DFT results

tantalum nitride (TaN) in P-6m2, no. 187, freestanding 0.76-nm-thick (10-10)-oriented thin film, Ta-terminated upper face, dissimilar lower face, 6 atomic layers, I ∥ [1-210] at 300 K
functional: RPBE on rescaled r2SCAN geometries
remark: not checked against measurements
ballistic conductance per width (Fermi level shifted by -0.2 eV): 6.11 G₀/nm
ballistic conductance per width (Fermi level shifted by -0.1 eV): 6.02 G₀/nm
ballistic conductance per width (Fermi level shifted by +0.1 eV): 6.72 G₀/nm
ballistic conductance per width (Fermi level shifted by +0.2 eV): 7.51 G₀/nm

Rh in Fm-3m, no. 225, freestanding 1.76-nm-thick (111)-oriented thin film, slab of 8 atomic layers, ordered O adlayer (8 atoms/nm²) on the top surface, 300 K, transport along [1-21]
functional: r2SCAN
remark: not checked against measurements; magnetic here, unlike the bulk, perhaps spuriously; functionals differ widely on its moments
ballistic conductance per width (Fermi level shifted by -0.2 eV): 36.8 G₀/nm
ballistic conductance per width (Fermi level shifted by -0.1 eV): 36.2 G₀/nm
ballistic conductance per width (Fermi level shifted by +0.1 eV): 34.9 G₀/nm
ballistic conductance per width (Fermi level shifted by +0.2 eV): 34.4 G₀/nm

W in Im-3m, no. 229, freestanding 1.79-nm-thick (110)-oriented thin film, thickness 8 ML, temperature 300 K, current direction [001]
functional: RPBE on rescaled r2SCAN geometries
remark: not checked against measurements
ballistic conductance per width: 25.3 G₀/nm
ballistic conductance per cross-sectional area: 1.08 ×10¹⁵ S/m²
ratio to the bulk's ballistic conductance per area: 1.20
ratio to the bulk's conductivity (at the same constant relaxation time): 1.03

intermetallic CoAl in Pm-3m, no. 221, freestanding 2.96-nm-thick (100)-oriented thin film, 21 atomic layers, Al-terminated on both sides, T = 300 K, transport along [011]
functional: r2SCAN on rescaled PBEsol geometries
remark: not checked against measurements; a lower magnetic state may have been missed
ballistic conductance per width: 16.3 G₀/nm
ballistic conductance per cross-sectional area: 0.425 ×10¹⁵ S/m²
ratio to the bulk's ballistic conductance per area: 1.12
ratio to the bulk's conductivity (at the same constant relaxation time): 1.12
share of the ballistic conductance in the majority spin channel: 71 %

ruthenium silicide (RuSi) in Pm-3m, no. 221, freestanding 0.76-nm-thick (111)-oriented thin film, 9 atomic layers, Si-terminated on both sides, T = 300 K, transport along [10-1]
functional: PBEsol on rescaled r2SCAN geometries
remark: not checked against measurements
ballistic conductance per width: 6.70 G₀/nm
ballistic conductance per cross-sectional area: 0.686 ×10¹⁵ S/m²
ratio to the bulk's ballistic conductance per area: 1.52
ratio to the bulk's conductivity (at the same constant relaxation time): 0.821

Ru in P63/mmc, free-standing 0.64 nm thick (0001) film, 3 atomic layers, with 7.9 H atoms/nm² adsorbed in an ordered layer on the top face, 300 K, current along [11-20]
functional: RPBE on rescaled r2SCAN geometries
remark: not checked against measurements
ballistic conductance per width (Fermi level shifted by -0.2 eV): 10.7 G₀/nm
ballistic conductance per width (Fermi level shifted by -0.1 eV): 11.1 G₀/nm
ballistic conductance per width (Fermi level shifted by +0.1 eV): 12.0 G₀/nm
ballistic conductance per width (Fermi level shifted by +0.2 eV): 12.7 G₀/nm

Al in Fm-3m, no. 225, freestanding 1.38-nm-thick (111)-oriented thin film, thickness 6 ML, temperature 300 K, current direction [10-1]
functional: RPBE on rescaled r2SCAN geometries
remark: not checked against measurements
ballistic conductance per width: 24.5 G₀/nm
ballistic conductance per cross-sectional area: 1.35 ×10¹⁵ S/m²
ratio to the bulk's ballistic conductance per area: 0.934
ratio to the bulk's conductivity (at the same constant relaxation time): 0.778

intermetallic CuAl2 in I4/mcm, no. 140, freestanding 0.8-nm-thick (100)-oriented thin film, 8-layer slab, Al-terminated on both sides, outermost Al–Al interlayer spacing 1.09 Å before relaxation, ordered F adlayer on the top surface at 3.5 atoms/nm², transport along [010] at 300 K
functional: RPBE on rescaled r2SCAN geometries
remark: not checked against measurements
ballistic conductance per width (Fermi level shifted by -0.2 eV): 8.00 G₀/nm
ballistic conductance per width (Fermi level shifted by -0.1 eV): 7.87 G₀/nm
ballistic conductance per width (Fermi level shifted by +0.1 eV): 8.01 G₀/nm
ballistic conductance per width (Fermi level shifted by +0.2 eV): 7.45 G₀/nm

intermetallic Al3Sc in Pm-3m, no. 221, freestanding 1.3-nm-thick (110)-oriented thin film, 9 atomic layers, Al-terminated on both sides, T = 300 K, transport along [001]
functional: PBEsol on rescaled r2SCAN geometries
remark: not checked against measurements
ballistic conductance per width (Fermi level shifted by -0.2 eV): 10.3 G₀/nm
ballistic conductance per width (Fermi level shifted by -0.1 eV): 11.3 G₀/nm
ballistic conductance per width (Fermi level shifted by +0.1 eV): 9.83 G₀/nm
ballistic conductance per width (Fermi level shifted by +0.2 eV): 8.91 G₀/nm

Co in P63/mmc, free-standing 2.97 nm thick (0001) film, 15 atomic layers, 300 K, current along [11-20]
functional: r2SCAN on rescaled PBEsol geometries
remark: not checked against measurements
ballistic conductance per width: 39.9 G₀/nm
ballistic conductance per cross-sectional area: 1.03 ×10¹⁵ S/m²
ratio to the bulk's ballistic conductance per area: 0.973
ratio to the bulk's conductivity (at the same constant relaxation time): 1.03
share of the ballistic conductance in the majority spin channel: 54 %

tantalum phosphide (TaP) in I4_1md, no. 109, freestanding 0.43-nm-thick (112)-oriented thin film, Ta-terminated upper face, dissimilar lower face, 4 atomic layers, I ∥ [11-1] at 300 K
functional: PBEsol + non-self-consistent spin-orbit coupling on rescaled r2SCAN geometries
remark: not checked against measurements; very sensitive to the Fermi level
ballistic conductance per width: 0.404 G₀/nm
ballistic conductance per cross-sectional area: 0.0724 ×10¹⁵ S/m²
ratio to the bulk's ballistic conductance per area: 3.07
ratio to the bulk's conductivity (at the same constant relaxation time): 2.83

intermetallic RuAl in Pm-3m, no. 221, freestanding 1.12-nm-thick (111)-oriented thin film, 13 atomic layers, Al-terminated on both sides, T = 300 K, transport along [1-21]
functional: RPBE on rescaled r2SCAN geometries
remark: not checked against measurements
ballistic conductance per width: 10.5 G₀/nm
ballistic conductance per cross-sectional area: 0.717 ×10¹⁵ S/m²
ratio to the bulk's ballistic conductance per area: 0.538
ratio to the bulk's conductivity (at the same constant relaxation time): 0.232

molybdenum nitride (Mo2N) in I4_1/amd, no. 141, freestanding 0.64-nm-thick (100)-oriented thin film, thickness 3 ML, temperature 300 K, current direction [010]
functional: PBEsol on rescaled r2SCAN geometries
remark: not checked against measurements
ballistic conductance per width: 6.10 G₀/nm
ballistic conductance per cross-sectional area: 0.746 ×10¹⁵ S/m²
ratio to the bulk's ballistic conductance per area: 0.782
ratio to the bulk's conductivity (at the same constant relaxation time): 0.770

Au in Fm-3m, no. 225, freestanding 2.38-nm-thick (111)-oriented thin film, thickness 10 ML, temperature 300 K, current direction [1-21]
functional: RPBE on rescaled r2SCAN geometries
remark: not checked against measurements
ballistic conductance per width: 25.2 G₀/nm
ballistic conductance per cross-sectional area: 0.806 ×10¹⁵ S/m²
ratio to the bulk's ballistic conductance per area: 0.964
ratio to the bulk's conductivity (at the same constant relaxation time): 0.966

Ir in Fm-3m, no. 225, freestanding 0.89-nm-thick (111)-oriented thin film, thickness 4 ML, temperature 300 K, current direction [10-1]
functional: PBEsol on rescaled r2SCAN geometries
remark: not checked against measurements
ballistic conductance per width: 19.0 G₀/nm
ballistic conductance per cross-sectional area: 1.67 ×10¹⁵ S/m²
ratio to the bulk's ballistic conductance per area: 0.815
ratio to the bulk's conductivity (at the same constant relaxation time): 0.647

Pt in Fm-3m, free-standing 1.81 nm thick (111) film, 8 atomic layers, 300 K, current along [1-21]
functional: PBEsol + non-self-consistent spin-orbit coupling
remark: not checked against measurements
ballistic conductance per width: 34.7 G₀/nm
ballistic conductance per cross-sectional area: 1.48 ×10¹⁵ S/m²
ratio to the bulk's ballistic conductance per area: 0.837
ratio to the bulk's conductivity (at the same constant relaxation time): 0.734